DFT results

At the r²SCAN level, OsPS in P2<sub>1</sub>/c shows a mean atomic volume of 15.4 Å3/atom.

According to r2SCAN+rVV10, Cs<sub>2</sub>Te in P6<sub>3</sub>/mmc has a mean atomic volume of 46.8 Å3/atom.

According to HSE06, RbCu<sub>2</sub>Cl<sub>3</sub> in Cmc2<sub>1</sub> has a mean atomic volume of 25.9 Å3/atom.

According to r2SCAN+D4, C<sub>3</sub>PO<sub>3</sub>N<sub>3</sub> in R3m has a mean atomic volume of 15.6 Å3/atom.